Relaxed structures from a DFT study of Nb on Ta's site at the 1/2⟨111⟩ edge dislocation in Ta (Im-3m)

They can include metastable forms and reference structures, such as a clean host or a free molecule. Learned potentials proposed many of the starting structures, and made any amorphous part.

The defect in the dipole's cell (NbTa413), relaxed in PBEsol with the first 231 atoms held:
414
Lattice="32.7401 0 0 0.522 27.8847 -2.6796 0 0 8.0389" pbc="T T T"
Ta 20.108 17.491 -1.393
Ta 17.391 17.65 -1.373
Ta 11.855 17.828 -1.352
Ta 14.636 17.769 -1.359
Ta 17.66 22.333 -1.36
Ta 14.77 22.425 -1.352
Ta 11.891 22.471 -1.352
Ta 20.839 26.683 -1.354
Ta 8.977 27.024 -1.365
Ta 17.841 26.846 -1.341
Ta 11.919 27.045 -1.347
Ta 14.866 26.98 -1.337
Ta 6.184 5.792 -0.051
Ta 9.29 5.956 -0.074
Ta 8.22 10.731 -0.057
Ta 19.358 19.932 -0.06
Ta 21.366 0.99 -0.026
Ta 18.372 1.148 -0.014
Ta 6.456 1.334 -0.024
Ta 15.372 1.312 -0.002
Ta 9.433 1.44 -0.022
Ta 12.394 1.43 0
Ta 24.4 5.441 -0.013
Ta 27.278 5.415 -0.011
Ta 30.16 5.448 -0.01
Ta 0.31 5.53 -0.017
Ta 21.514 5.519 -0.007
Ta 3.221 5.647 -0.031
Ta 18.609 5.633 0.006
Ta 15.654 5.775 0.022
Ta 24.496 10.09 -0.008
Ta 21.73 10.191 0.004
Ta 18.999 10.337 0.022
Ta 16.301 10.52 0.037
Ta 13.612 10.721 0.035
Ta 10.917 10.816 -0.008
Ta 19.126 15.146 -0.025
Ta 16.416 15.313 -0.011
Ta 13.68 15.44 -0.005
Ta 10.923 15.487 -0.01
Ta 13.757 20.134 -0.019
Ta 16.574 20.053 -0.031
Ta 10.927 20.164 -0.012
Ta 19.754 24.496 -0.009
Ta 16.786 24.638 0.001
Ta 13.852 24.733 -0.004
Ta 10.933 24.766 -0.014
Ta 12.561 5.95 0.053
Ta 7.46 8.271 1.176
Ta 10.058 8.4 1.231
Ta 26.304 3.124 1.326
Ta 29.222 3.143 1.336
Ta 23.382 3.18 1.318
Ta 32.152 3.226 1.341
Ta 20.44 3.291 1.316
Ta 2.375 3.358 1.334
Ta 17.459 3.445 1.331
Ta 5.379 3.523 1.317
Ta 14.437 3.62 1.349
Ta 8.407 3.675 1.308
Ta 11.422 3.705 1.332
Ta 26.337 7.727 1.329
Ta 29.168 7.74 1.324
Ta 23.509 7.775 1.338
Ta 31.992 7.807 1.313
Ta 2.052 7.918 1.29
Ta 4.8 8.064 1.252
Ta 20.884 12.626 1.33
Ta 18.179 12.797 1.345
Ta 10 13.134 1.318
Ta 18.301 17.601 1.3
Ta 15.557 17.735 1.316
Ta 12.784 17.816 1.326
Ta 18.628 22.294 1.314
Ta 15.732 22.398 1.326
Ta 9.971 22.469 1.326
Ta 12.85 22.462 1.329
Ta 21.84 26.627 1.321
Ta 18.84 26.792 1.334
Ta 15.854 26.941 1.343
Ta 9.959 27.041 1.319
Ta 12.899 27.032 1.338
Ta 20.7 7.869 1.353
Ta 17.931 8 1.388
Ta 15.235 8.176 1.435
Ta 15.479 12.982 1.357
Ta 12.756 13.113 1.352
Ta 12.629 8.385 1.503
Ta 4.202 5.692 2.644
Ta 7.202 5.856 2.614
Ta 10.363 5.958 2.646
Ta 6.424 10.602 2.617
Ta 9.121 10.777 2.63
Ta 17.507 20.017 2.642
Ta 22.357 0.944 2.652
Ta 19.371 1.094 2.661
Ta 16.371 1.258 2.674
Ta 7.45 1.376 2.654
Ta 13.385 1.398 2.68
Ta 10.42 1.453 2.664
Ta 25.359 5.426 2.667
Ta 28.238 5.42 2.67
Ta 22.477 5.488 2.669
Ta 31.122 5.47 2.668
Ta 1.277 5.566 2.659
Ta 19.581 5.592 2.681
Ta 16.645 5.724 2.694
Ta 13.601 5.907 2.734
Ta 25.423 10.071 2.669
Ta 22.649 10.151 2.679
Ta 19.905 10.285 2.695
Ta 17.199 10.456 2.713
Ta 14.51 10.66 2.716
Ta 11.815 10.803 2.696
Ta 20.026 15.087 2.65
Ta 17.322 15.259 2.665
Ta 14.595 15.405 2.675
Ta 11.843 15.481 2.672
Ta 14.699 20.112 2.657
Ta 11.871 20.161 2.666
Ta 20.753 24.44 2.664
Ta 17.771 24.595 2.679
Ta 14.828 24.707 2.678
Ta 11.906 24.763 2.67
Ta 8.321 8.349 3.827
Ta 5.696 8.124 3.917
Ta 27.276 3.122 4.009
Ta 21.424 3.248 3.995
Ta 24.357 3.154 4
Ta 30.196 3.165 4.017
Ta 0.395 3.265 4.02
Ta 3.371 3.411 4.008
Ta 18.457 3.39 4.005
Ta 6.389 3.582 3.99
Ta 15.448 3.561 4.022
Ta 9.412 3.696 3.997
Ta 12.428 3.689 4.02
Ta 27.281 7.724 4.008
Ta 0.189 7.84 3.988
Ta 21.633 7.833 4.026
Ta 24.45 7.754 4.015
Ta 30.111 7.757 4.001
Ta 2.975 7.963 3.957
Ta 10.906 8.393 4.021
Ta 21.789 12.573 4.006
Ta 19.079 12.739 4.021
Ta 16.379 12.921 4.033
Ta 8.17 13.087 3.979
Ta 10.92 13.139 4.009
Ta 13.668 13.081 4.038
Ta 19.207 17.548 3.973
Ta 16.476 17.695 3.991
Ta 10.925 17.831 4.008
Ta 13.711 17.797 4.004
Ta 19.601 22.253 3.99
Ta 13.809 22.446 4.009
Ta 16.695 22.367 4.003
Ta 10.931 22.473 4.006
Ta 19.839 26.737 4.01
Ta 16.845 26.896 4.022
Ta 7.993 26.998 3.992
Ta 10.939 27.048 4.005
Ta 13.882 27.01 4.021
Ta 18.849 7.953 4.055
Ta 16.126 8.109 4.093
Ta 13.497 8.335 4.184
Ta 23.344 0.906 5.332
Ta 20.37 1.039 5.337
Ta 17.372 1.202 5.349
Ta 5.456 1.284 5.339
Ta 8.444 1.413 5.335
Ta 26.318 5.417 5.347
Ta 29.198 5.43 5.35
Ta 23.439 5.462 5.347
Ta 32.085 5.498 5.346
Ta 2.246 5.605 5.333
Ta 5.189 5.74 5.317
Ta 8.249 5.922 5.276
Ta 7.32 10.672 5.3
Ta 10.018 10.806 5.327
Ta 20.926 15.027 5.326
Ta 18.225 15.203 5.339
Ta 10.004 15.482 5.346
Ta 18.436 19.977 5.312
Ta 12.814 20.15 5.343
Ta 15.638 20.085 5.333
Ta 9.961 24.76 5.342
Ta 11.407 1.449 5.353
Ta 14.378 1.357 5.36
Ta 20.549 5.554 5.356
Ta 17.63 5.677 5.368
Ta 14.644 5.837 5.394
Ta 11.507 5.959 5.377
Ta 23.571 10.117 5.355
Ta 20.815 10.236 5.369
Ta 18.097 10.394 5.388
Ta 15.404 10.589 5.397
Ta 12.712 10.77 5.39
Ta 15.508 15.362 5.352
Ta 12.762 15.465 5.354
Ta 18.76 24.547 5.355
Ta 15.805 24.675 5.359
Ta 12.879 24.753 5.352
Ta 9.189 8.391 6.52
Ta 3.892 8.011 6.624
Ta 6.586 8.191 6.572
Ta 25.331 3.135 6.682
Ta 28.249 3.129 6.692
Ta 22.405 3.211 6.675
Ta 1.382 3.31 6.697
Ta 19.451 3.338 6.679
Ta 4.373 3.466 6.682
Ta 16.456 3.501 6.696
Ta 7.401 3.637 6.664
Ta 10.419 3.708 6.684
Ta 13.432 3.663 6.708
Ta 25.393 7.737 6.691
Ta 28.225 7.728 6.686
Ta 22.569 7.802 6.701
Ta 31.052 7.78 6.677
Ta 1.123 7.877 6.66
Ta 19.771 7.909 6.722
Ta 22.698 12.524 6.682
Ta 19.98 12.682 6.695
Ta 17.279 12.858 6.708
Ta 14.575 13.037 6.719
Ta 9.083 13.117 6.666
Ta 11.839 13.132 6.7
Ta 17.023 8.051 6.76
Ta 14.357 8.252 6.83
Ta 11.758 8.401 6.805
Ta 25.497 17.119 -1.395
Ta 22.802 17.296 -1.401
Ta 9.064 17.816 -1.35
Ta 26.705 21.93 -1.377
Ta 23.567 22.047 -1.398
Ta 20.58 22.208 -1.373
Ta 6.123 22.391 -1.351
Ta 9.01 22.458 -1.354
Ta 26.803 26.438 -1.357
Ta 23.833 26.528 -1.364
Ta 3.021 26.771 -1.356
Ta 6.016 26.922 -1.368
Ta 28.189 17.08 -1.331
Ta 30.888 17.221 -1.308
Ta 0.843 17.417 -1.302
Ta 3.544 17.601 -1.326
Ta 6.288 17.736 -1.341
Ta 29.961 21.972 -1.271
Ta 33.027 22.165 -1.316
Ta 3.224 22.285 -1.338
Ta 29.767 26.476 -1.337
Ta 32.755 26.608 -1.342
Ta 24.71 19.551 -0.188
Ta 5.527 10.532 -0.064
Ta 22.081 19.775 -0.097
Ta 27.271 0.841 -0.009
Ta 24.329 0.877 -0.025
Ta 30.217 0.892 0.004
Ta 0.45 1.016 0.002
Ta 3.452 1.175 -0.012
Ta 27.282 10.057 -0.012
Ta 30.07 10.092 -0.016
Ta 32.837 10.195 -0.029
Ta 2.827 10.345 -0.049
Ta 27.286 14.748 -0.014
Ta 24.538 14.806 -0.042
Ta 30.036 14.801 0.014
Ta 21.826 14.964 -0.037
Ta 32.75 14.959 0.011
Ta 2.712 15.146 -0.001
Ta 5.426 15.317 -0.012
Ta 8.166 15.443 -0.017
Ta 27.299 19.496 -0.022
Ta 2.485 19.927 0.033
Ta 5.276 20.051 0.005
Ta 8.096 20.132 -0.005
Ta 25.783 24.198 -0.022
Ta 28.798 24.193 0.001
Ta 22.763 24.324 -0.026
Ta 31.82 24.311 0.008
Ta 2.101 24.481 -0.012
Ta 5.076 24.625 -0.024
Ta 8.014 24.724 -0.022
Ta 32.502 19.77 0.065
Ta 29.88 19.541 0.181
Ta 26.363 12.407 1.323
Ta 29.122 12.421 1.33
Ta 23.611 12.482 1.32
Ta 31.87 12.523 1.329
Ta 1.854 12.685 1.318
Ta 4.557 12.866 1.306
Ta 7.262 13.045 1.297
Ta 26.391 17.086 1.3
Ta 23.697 17.225 1.28
Ta 21.007 17.429 1.283
Ta 4.454 17.65 1.348
Ta 7.21 17.77 1.335
Ta 9.994 17.827 1.329
Ta 24.611 21.978 1.261
Ta 21.565 22.161 1.302
Ta 4.191 22.325 1.336
Ta 7.086 22.419 1.327
Ta 27.79 26.435 1.333
Ta 24.826 26.488 1.316
Ta 30.76 26.514 1.343
Ta 1.017 26.662 1.333
Ta 4.022 26.823 1.319
Ta 7.006 26.963 1.312
Ta 29.084 17.108 1.364
Ta 31.782 17.289 1.375
Ta 1.738 17.486 1.368
Ta 27.852 21.93 1.356
Ta 31.012 22.033 1.387
Ta 1.268 22.2 1.352
Ta 25.58 19.503 2.495
Ta 1.011 10.241 2.644
Ta 3.728 10.403 2.623
Ta 25.45 14.775 2.644
Ta 22.727 14.903 2.639
Ta 22.973 19.709 2.562
Ta 20.276 19.885 2.608
Ta 23.774 24.265 2.647
Ta 28.251 0.848 2.676
Ta 25.311 0.855 2.658
Ta 31.204 0.927 2.684
Ta 1.449 1.067 2.677
Ta 4.453 1.229 2.664
Ta 28.213 10.061 2.667
Ta 30.996 10.12 2.66
Ta 28.206 14.753 2.677
Ta 30.946 14.84 2.695
Ta 0.91 15.026 2.686
Ta 3.614 15.205 2.675
Ta 6.336 15.367 2.664
Ta 9.084 15.467 2.664
Ta 0.671 19.827 2.729
Ta 3.414 19.972 2.704
Ta 6.214 20.083 2.681
Ta 9.039 20.149 2.671
Ta 26.789 24.183 2.666
Ta 29.803 24.215 2.69
Ta 32.831 24.367 2.68
Ta 3.096 24.533 2.663
Ta 6.058 24.664 2.655
Ta 8.988 24.746 2.66
Ta 28.153 19.486 2.771
Ta 30.751 19.614 2.827
Ta 25.649 21.937 3.945
Ta 24.526 12.447 4
Ta 27.282 12.401 4.005
Ta 30.04 12.445 4.011
Ta 32.781 12.574 4.006
Ta 2.756 12.744 3.994
Ta 5.456 12.931 3.982
Ta 27.289 17.072 4.004
Ta 29.984 17.145 4.047
Ta 24.594 17.166 3.961
Ta 21.905 17.365 3.96
Ta 2.635 17.547 4.042
Ta 5.368 17.697 4.024
Ta 8.135 17.797 4.011
Ta 22.557 22.11 3.974
Ta 32.032 22.099 4.05
Ta 2.246 22.242 4.027
Ta 5.157 22.359 4.012
Ta 8.049 22.441 4.005
Ta 28.777 26.448 4.02
Ta 25.816 26.456 3.997
Ta 22.839 26.574 3.998
Ta 31.754 26.556 4.021
Ta 2.019 26.717 4.008
Ta 5.021 26.875 3.994
Ta 32.678 17.357 4.056
Ta 28.922 21.931 4.078
Ta 26.459 19.49 5.232
Ta 23.854 19.632 5.205
Ta 26.291 0.843 5.343
Ta 26.352 10.06 5.347
Ta 29.143 10.073 5.345
Ta 31.918 10.154 5.335
Ta 1.921 10.292 5.318
Ta 4.627 10.466 5.298
Ta 23.631 14.849 5.316
Ta 26.366 14.756 5.334
Ta 7.25 15.409 5.342
Ta 21.186 19.834 5.275
Ta 9.982 20.16 5.349
Ta 24.779 24.224 5.328
Ta 21.756 24.384 5.339
Ta 4.088 24.581 5.337
Ta 7.037 24.696 5.336
Ta 29.233 0.866 5.361
Ta 32.195 0.968 5.364
Ta 2.45 1.121 5.352
Ta 29.123 14.768 5.368
Ta 31.849 14.897 5.374
Ta 1.81 15.085 5.361
Ta 4.518 15.263 5.35
Ta 1.553 19.88 5.407
Ta 4.336 20.013 5.373
Ta 7.153 20.11 5.358
Ta 27.792 24.18 5.353
Ta 30.81 24.252 5.372
Ta 1.099 24.428 5.352
Ta 29.036 19.489 5.519
Nb 31.61 19.703 5.453
Ta 31.172 3.193 6.699
Ta 25.444 12.422 6.68
Ta 28.202 12.406 6.687
Ta 30.957 12.48 6.691
Ta 0.949 12.628 6.682
Ta 3.657 12.804 6.669
Ta 6.358 12.992 6.658

The defect in the dipole's cell (NbTa413), relaxed in PBEsol with the first 234 atoms held:
414
Lattice="32.7401 0 0 0.522 27.8847 -2.6796 0 0 8.0389" pbc="T T T"
Ta 17.391 17.65 -1.373
Ta 11.855 17.828 -1.352
Ta 14.636 17.769 -1.359
Ta 17.66 22.333 -1.36
Ta 14.77 22.425 -1.352
Ta 9.01 22.459 -1.354
Ta 11.891 22.471 -1.352
Ta 20.839 26.683 -1.354
Ta 8.977 27.024 -1.365
Ta 17.841 26.846 -1.341
Ta 11.919 27.045 -1.347
Ta 14.866 26.98 -1.337
Ta 6.184 5.792 -0.051
Ta 9.29 5.956 -0.074
Ta 5.526 10.532 -0.064
Ta 8.22 10.731 -0.057
Ta 19.358 19.932 -0.06
Ta 21.366 0.99 -0.026
Ta 18.372 1.148 -0.014
Ta 6.456 1.334 -0.024
Ta 15.372 1.312 -0.002
Ta 9.433 1.44 -0.022
Ta 12.394 1.43 0
Ta 24.4 5.441 -0.013
Ta 27.278 5.415 -0.011
Ta 30.16 5.448 -0.01
Ta 0.31 5.53 -0.017
Ta 21.514 5.519 -0.007
Ta 3.221 5.647 -0.031
Ta 18.609 5.633 0.006
Ta 15.654 5.775 0.022
Ta 24.496 10.09 -0.008
Ta 21.73 10.191 0.004
Ta 18.999 10.337 0.022
Ta 16.301 10.52 0.037
Ta 13.612 10.721 0.035
Ta 10.917 10.816 -0.008
Ta 19.126 15.146 -0.025
Ta 16.416 15.313 -0.011
Ta 13.68 15.44 -0.005
Ta 10.923 15.487 -0.01
Ta 13.757 20.134 -0.019
Ta 16.574 20.053 -0.031
Ta 10.927 20.164 -0.012
Ta 19.754 24.496 -0.009
Ta 16.786 24.638 0.001
Ta 13.852 24.733 -0.004
Ta 10.933 24.766 -0.014
Ta 12.561 5.95 0.053
Ta 7.46 8.271 1.176
Ta 10.058 8.4 1.231
Ta 26.304 3.124 1.326
Ta 29.222 3.143 1.336
Ta 23.382 3.18 1.318
Ta 32.152 3.226 1.341
Ta 20.44 3.291 1.316
Ta 2.375 3.358 1.334
Ta 17.459 3.445 1.331
Ta 5.379 3.523 1.317
Ta 14.437 3.62 1.349
Ta 8.407 3.675 1.308
Ta 11.422 3.705 1.332
Ta 26.337 7.727 1.329
Ta 29.168 7.74 1.324
Ta 23.509 7.775 1.338
Ta 31.992 7.807 1.313
Ta 2.052 7.918 1.29
Ta 4.8 8.064 1.252
Ta 20.884 12.626 1.33
Ta 18.179 12.797 1.345
Ta 10 13.134 1.318
Ta 18.301 17.601 1.3
Ta 15.557 17.735 1.316
Ta 9.994 17.827 1.328
Ta 12.784 17.816 1.326
Ta 18.628 22.294 1.314
Ta 15.732 22.398 1.326
Ta 9.971 22.469 1.326
Ta 12.85 22.462 1.329
Ta 18.84 26.792 1.334
Ta 15.854 26.941 1.343
Ta 7.006 26.964 1.311
Ta 9.959 27.041 1.319
Ta 12.899 27.032 1.338
Ta 20.7 7.869 1.353
Ta 17.931 8 1.388
Ta 15.235 8.176 1.435
Ta 15.479 12.982 1.357
Ta 12.756 13.113 1.352
Ta 12.629 8.385 1.503
Ta 4.202 5.692 2.644
Ta 7.202 5.856 2.614
Ta 10.363 5.958 2.646
Ta 6.424 10.602 2.617
Ta 9.121 10.777 2.63
Ta 17.507 20.017 2.642
Ta 22.357 0.944 2.652
Ta 19.371 1.094 2.661
Ta 4.454 1.229 2.664
Ta 16.371 1.258 2.674
Ta 7.45 1.376 2.654
Ta 13.385 1.398 2.68
Ta 10.42 1.453 2.664
Ta 25.359 5.426 2.667
Ta 28.238 5.42 2.67
Ta 22.477 5.488 2.669
Ta 31.122 5.47 2.668
Ta 1.277 5.566 2.659
Ta 19.581 5.592 2.681
Ta 16.645 5.724 2.694
Ta 13.601 5.907 2.734
Ta 22.649 10.151 2.679
Ta 19.905 10.285 2.695
Ta 17.199 10.456 2.713
Ta 14.51 10.66 2.716
Ta 11.815 10.803 2.696
Ta 20.026 15.087 2.65
Ta 17.322 15.259 2.665
Ta 14.595 15.405 2.675
Ta 9.084 15.467 2.664
Ta 11.843 15.481 2.672
Ta 14.699 20.112 2.657
Ta 11.871 20.161 2.666
Ta 17.771 24.595 2.679
Ta 8.988 24.746 2.66
Ta 14.828 24.707 2.678
Ta 11.906 24.763 2.67
Ta 8.321 8.349 3.827
Ta 5.696 8.124 3.917
Ta 27.276 3.122 4.009
Ta 21.424 3.248 3.995
Ta 24.357 3.154 4
Ta 30.196 3.165 4.017
Ta 0.395 3.265 4.02
Ta 3.371 3.411 4.008
Ta 18.457 3.39 4.005
Ta 6.389 3.582 3.99
Ta 15.448 3.561 4.022
Ta 9.412 3.696 3.997
Ta 12.428 3.689 4.02
Ta 27.281 7.724 4.008
Ta 0.189 7.84 3.988
Ta 21.633 7.833 4.026
Ta 24.45 7.754 4.015
Ta 30.111 7.757 4.001
Ta 2.975 7.963 3.957
Ta 10.906 8.393 4.021
Ta 21.789 12.573 4.006
Ta 19.079 12.739 4.021
Ta 16.379 12.921 4.033
Ta 8.17 13.087 3.979
Ta 10.92 13.139 4.009
Ta 13.668 13.081 4.038
Ta 19.207 17.548 3.973
Ta 16.476 17.695 3.991
Ta 10.925 17.831 4.008
Ta 13.711 17.797 4.004
Ta 19.601 22.253 3.99
Ta 13.809 22.446 4.009
Ta 16.695 22.367 4.003
Ta 10.931 22.473 4.006
Ta 19.839 26.737 4.01
Ta 16.845 26.896 4.022
Ta 7.993 26.998 3.992
Ta 10.939 27.048 4.005
Ta 13.882 27.01 4.021
Ta 18.849 7.953 4.055
Ta 16.126 8.109 4.093
Ta 13.497 8.335 4.184
Ta 23.344 0.906 5.332
Ta 20.37 1.039 5.337
Ta 17.372 1.202 5.349
Ta 5.456 1.284 5.339
Ta 8.444 1.413 5.335
Ta 26.318 5.417 5.347
Ta 29.198 5.43 5.35
Ta 23.439 5.462 5.347
Ta 32.085 5.498 5.346
Ta 2.246 5.605 5.333
Ta 5.189 5.74 5.317
Ta 8.249 5.922 5.276
Ta 7.32 10.672 5.3
Ta 10.018 10.806 5.327
Ta 18.225 15.203 5.339
Ta 10.004 15.482 5.346
Ta 18.436 19.977 5.312
Ta 12.814 20.15 5.343
Ta 15.638 20.085 5.333
Ta 9.983 20.16 5.349
Ta 9.961 24.76 5.342
Ta 11.407 1.449 5.353
Ta 14.378 1.357 5.36
Ta 20.549 5.554 5.356
Ta 17.63 5.677 5.368
Ta 14.644 5.837 5.394
Ta 11.507 5.959 5.377
Ta 23.571 10.117 5.355
Ta 20.815 10.236 5.369
Ta 18.097 10.394 5.388
Ta 15.404 10.589 5.397
Ta 12.712 10.77 5.39
Ta 15.508 15.362 5.352
Ta 12.762 15.465 5.354
Ta 18.76 24.547 5.355
Ta 15.805 24.675 5.359
Ta 12.879 24.753 5.352
Ta 9.189 8.391 6.52
Ta 3.892 8.011 6.624
Ta 6.586 8.191 6.572
Ta 25.331 3.135 6.682
Ta 28.249 3.129 6.692
Ta 22.405 3.211 6.675
Ta 31.172 3.193 6.699
Ta 1.382 3.31 6.697
Ta 19.451 3.338 6.679
Ta 4.373 3.466 6.682
Ta 16.456 3.501 6.696
Ta 7.401 3.637 6.664
Ta 10.419 3.708 6.684
Ta 13.432 3.663 6.708
Ta 25.393 7.737 6.691
Ta 28.225 7.728 6.686
Ta 22.569 7.802 6.701
Ta 31.052 7.78 6.677
Ta 1.123 7.877 6.66
Ta 19.771 7.909 6.722
Ta 19.98 12.682 6.695
Ta 17.279 12.858 6.708
Ta 14.575 13.037 6.719
Ta 9.083 13.117 6.666
Ta 11.839 13.132 6.7
Ta 17.023 8.051 6.76
Ta 14.357 8.252 6.83
Ta 11.758 8.401 6.805
Ta 25.493 17.116 -1.391
Ta 22.801 17.294 -1.4
Ta 20.108 17.49 -1.392
Ta 9.063 17.816 -1.35
Ta 26.717 21.929 -1.371
Ta 23.572 22.047 -1.397
Ta 20.581 22.208 -1.372
Ta 6.123 22.39 -1.351
Ta 26.804 26.437 -1.356
Ta 23.834 26.528 -1.363
Ta 3.022 26.77 -1.357
Ta 6.017 26.922 -1.368
Ta 28.185 17.078 -1.329
Ta 30.884 17.221 -1.309
Ta 0.837 17.426 -1.307
Ta 3.542 17.6 -1.325
Ta 6.287 17.736 -1.341
Ta 29.973 21.969 -1.275
Ta 33.025 22.154 -1.324
Ta 3.224 22.285 -1.339
Ta 29.768 26.478 -1.338
Ta 32.757 26.609 -1.343
Ta 24.707 19.548 -0.186
Ta 22.08 19.775 -0.096
Ta 27.271 0.84 -0.009
Ta 24.329 0.877 -0.026
Ta 30.217 0.892 0.003
Ta 0.451 1.017 0.001
Ta 3.453 1.175 -0.012
Ta 27.282 10.056 -0.012
Ta 30.071 10.093 -0.016
Ta 32.837 10.195 -0.029
Ta 2.826 10.346 -0.05
Ta 27.286 14.747 -0.012
Ta 24.538 14.804 -0.041
Ta 30.036 14.799 0.014
Ta 21.826 14.963 -0.037
Ta 32.749 14.964 0.01
Ta 2.71 15.147 0
Ta 5.425 15.318 -0.013
Ta 8.165 15.443 -0.017
Ta 27.297 19.494 -0.009
Ta 2.489 19.927 0.035
Ta 5.276 20.05 0.006
Ta 8.096 20.132 -0.005
Ta 25.786 24.198 -0.021
Ta 28.801 24.192 0.001
Ta 22.765 24.322 -0.026
Ta 31.825 24.311 0.005
Ta 2.102 24.482 -0.013
Ta 5.076 24.625 -0.024
Ta 8.014 24.724 -0.021
Ta 32.51 19.77 0.061
Ta 29.885 19.538 0.174
Ta 26.363 12.405 1.323
Ta 29.122 12.421 1.331
Ta 23.611 12.481 1.321
Ta 31.871 12.525 1.33
Ta 1.853 12.687 1.319
Ta 4.556 12.867 1.307
Ta 7.261 13.045 1.297
Ta 26.389 17.083 1.304
Ta 23.696 17.224 1.282
Ta 21.006 17.429 1.283
Ta 4.451 17.651 1.349
Ta 7.209 17.77 1.334
Ta 24.617 21.977 1.263
Ta 21.567 22.161 1.303
Ta 4.191 22.323 1.336
Ta 7.087 22.418 1.327
Ta 27.791 26.434 1.334
Ta 24.827 26.486 1.316
Ta 30.761 26.515 1.342
Ta 21.841 26.626 1.322
Ta 1.019 26.664 1.332
Ta 4.023 26.824 1.319
Ta 29.081 17.1 1.363
Ta 31.779 17.29 1.375
Ta 1.731 17.49 1.369
Ta 27.873 21.925 1.363
Ta 31.026 22.042 1.381
Ta 1.268 22.199 1.351
Ta 25.583 19.503 2.498
Ta 1.011 10.242 2.645
Ta 3.728 10.404 2.623
Ta 25.45 14.774 2.645
Ta 22.727 14.902 2.639
Ta 22.973 19.708 2.561
Ta 20.276 19.885 2.607
Ta 23.777 24.264 2.648
Ta 28.251 0.848 2.677
Ta 25.311 0.855 2.658
Ta 31.204 0.926 2.684
Ta 1.45 1.067 2.676
Ta 25.423 10.071 2.669
Ta 28.213 10.061 2.667
Ta 30.996 10.12 2.66
Ta 28.206 14.751 2.679
Ta 30.944 14.845 2.697
Ta 0.908 15.025 2.685
Ta 3.612 15.206 2.675
Ta 6.335 15.367 2.664
Ta 0.641 19.83 2.738
Ta 3.405 19.973 2.703
Ta 6.212 20.082 2.682
Ta 9.039 20.149 2.671
Ta 26.793 24.181 2.666
Ta 29.807 24.215 2.69
Ta 20.753 24.44 2.665
Ta 32.836 24.374 2.677
Ta 3.098 24.533 2.661
Ta 6.059 24.663 2.655
Ta 28.16 19.476 2.782
Nb 30.729 19.628 2.806
Ta 25.654 21.937 3.949
Ta 24.526 12.447 4
Ta 27.283 12.4 4.006
Ta 30.04 12.447 4.012
Ta 32.781 12.575 4.006
Ta 2.755 12.745 3.993
Ta 5.456 12.93 3.982
Ta 27.289 17.068 4.007
Ta 24.594 17.166 3.962
Ta 29.986 17.166 4.049
Ta 21.905 17.364 3.96
Ta 2.636 17.548 4.041
Ta 5.368 17.695 4.023
Ta 8.136 17.796 4.011
Ta 22.559 22.11 3.974
Ta 2.251 22.244 4.025
Ta 5.158 22.359 4.011
Ta 8.049 22.441 4.005
Ta 28.778 26.449 4.02
Ta 25.817 26.455 3.997
Ta 22.84 26.573 3.998
Ta 31.756 26.559 4.021
Ta 2.021 26.718 4.007
Ta 5.022 26.875 3.994
Ta 32.681 17.355 4.059
Ta 28.925 21.935 4.084
Ta 32.037 22.117 4.05
Ta 26.442 19.488 5.239
Ta 23.845 19.631 5.204
Ta 26.291 0.842 5.343
Ta 26.352 10.06 5.348
Ta 29.143 10.073 5.346
Ta 31.918 10.155 5.335
Ta 1.921 10.292 5.317
Ta 4.627 10.466 5.298
Ta 23.63 14.848 5.317
Ta 26.366 14.754 5.336
Ta 20.926 15.026 5.326
Ta 7.25 15.409 5.342
Ta 21.182 19.834 5.275
Ta 24.781 24.223 5.329
Ta 21.757 24.383 5.34
Ta 4.091 24.581 5.337
Ta 7.038 24.696 5.336
Ta 29.233 0.866 5.36
Ta 32.195 0.969 5.364
Ta 2.451 1.122 5.352
Ta 29.124 14.772 5.367
Ta 31.847 14.9 5.374
Ta 1.809 15.088 5.362
Ta 4.518 15.263 5.35
Ta 31.608 19.706 5.444
Ta 1.565 19.881 5.404
Ta 4.341 20.013 5.37
Ta 7.154 20.109 5.357
Ta 27.793 24.181 5.353
Ta 30.811 24.257 5.372
Ta 1.103 24.427 5.352
Ta 29.006 19.497 5.535
Ta 25.444 12.421 6.681
Ta 28.203 12.406 6.688
Ta 22.698 12.524 6.682
Ta 30.957 12.482 6.691
Ta 0.949 12.629 6.682
Ta 3.656 12.805 6.669
Ta 6.357 12.992 6.658
